Computed values

According to r2SCAN, AlTe [Fm-3m] (uniaxially strained by -1.5% along [001]) (remark: without LO-TO splitting) has a highest-frequency Γ mode without LO–TO splitting of 161 cm-1.
According to PBEsol, RbK2LaBr6 [R3] (+0.5% biaxial strain in the (0001) plane) has a lowest zone-centre optic mode frequency (negative when imaginary) of 35.25 cm-1, a mean electronic dielectric constant ε∞ of 2.725, a directionally averaged long-wavelength refractive index of 1.651 and an optical birefringence (extraordinary minus ordinary) of -0.004.
At the vdW-DF-cx level, Sn3PtS6Se2 [P3m1] (+2.4% uniaxial strain along [11-20]) (remark: doubtful: the gap is so narrow that the bands may be crossed or inverted) shows a calculated band gap of 0.1 eV.
According to SevenNet-0 (machine-learned potential), CoNi2 [I4/mmm] (ε_biax = +0.5% in the (001) plane) (remark: without LO-TO splitting) has a highest-frequency Γ mode without LO–TO splitting of 272 cm-1.
At the PBEsol level, ScZrTi2Sb2 [I4mm] shows an elastic stiffness coefficient c33 of 202.3 GPa, an elastic stiffness coefficient c44 of 58.36 GPa, a polycrystalline Poisson's ratio ν (Hill average) of 0.287, a longitudinal sound speed in the polycrystalline material of 5.357 km/s, a transverse elastic wave velocity in the polycrystal of 2.930 km/s and a Debye temperature derived from elastic moduli of 357.9 K.
According to MACE-MPA-0 (machine-learned potential), Ni2TaPO7 [Cm] (remark: not the ground state; without LO-TO splitting) has a highest-frequency Γ mode without LO–TO splitting of 1038 cm-1.
At the r²SCAN+D3(BJ) level, AlAsSiSe [P3m1] (uniaxially strained by +2% along [11-20], zero transverse strain) shows a calculated lowest direct bandgap of 1.638 eV.
According to PET-MAD-S 1.6 (machine-learned potential), ZnHfO3 [R-3] (remark: without LO-TO splitting) has a highest-frequency Γ mode without LO–TO splitting of 668 cm-1.
At the HSE06+D3(BJ) level, InSbSeTe2 [C2/m] (remark: doubtful: the gap is so narrow that the bands may be crossed or inverted) shows a calculated lowest direct bandgap of 0.186 eV.
At the HSE06 level, NbRuPtPd [Pmmm] (remark: doubtful: differences from other cells or methods may come from unequal k-meshes, smearings or other settings; without LO-TO splitting) shows a highest-frequency Γ mode without LO–TO splitting of 221 cm-1.
At the rev-vdW-DF2 level, Mg4Au4Cd3Ga [P-43m] (remark: doubtful: it includes the strain energy of another functional's geometry) shows an E_f of -0.3 eV per atom.
According to PET-MAD-S 1.6 (machine-learned potential), Cd2Hg3Zn3S8 [P3m1] (remark: without LO-TO splitting) has a highest-frequency Γ mode without LO–TO splitting of 337 cm-1.
At the RS-DDH level, CuCNSe [P63mc] shows a calculated lowest direct bandgap of 3.545 eV.
According to TM, Sr2Ir2AlSi [P4mm] (ε_biax = -3% in the (001) plane) has a calculated band gap of 0.0 eV.
According to r²SCANh, Fr2MoAgI6 [Fm-3m] has a cell volume per atom of 41 A^3/atom.
At the MACE-MPA-0 (machine-learned potential) level, PbGe3O8 [R-3] shows a cell volume per atom of 10 A^3/atom.
At the PBEsol level, Hf2RuCu [Fm-3m] (uniaxially strained by -1.6% along [110]) shows a cell volume per atom of 16 A^3/atom.
According to LDA, Cs2MoOF5 [I4mm] (remark: doubtful) has a hole effective mass (harmonic mean over directions) of 8.751 m_e.
According to HSE06, Ti3GaN [Pm-3m] has a calculated band gap of 0.0 eV.
According to r²SCAN+SOC, B2 RhAl has a cell volume per atom of 13 A^3/atom.
According to r2SCAN, La2PtZn [Amm2] has an electron-phonon interaction constant lambda of 0.635 and an electron mean free path (EMFP) at 300 K of 3.110 nm.
According to HSE06, Hg2Zn3S2Te3 [R3m] (remark: doubtful: the gap is so narrow that the bands may be inverted) has an effective mass of electrons of 0.07 m_e.
According to PBEsol, LaCdSi2 [P-3m1] has an E_f of -0.4 eV per atom.
According to PBEsol, SrPd2Al [Pmmn] has a room-temperature resistivity of 10 uOhm cm.